RbSrRhF6 (space group P312) | r2SCAN-L (remark: doubtful) | mean electron mass: 4.91 electron masses
Cd4S3Te (space group Cm) | N12 | mean electron mass: 0.12 electron masses